Simulation summary

ceria (CeO2) (space group Fm-3m), Cu on Ce's site by DFT (r2SCAN) (remark: the spin is unsure; a lower state may be missing; this charge state isn't settled) -> Cu site-projected magnetic moment inside the PAW augmentation sphere, defect charge -2 0.57 Bohr magnetons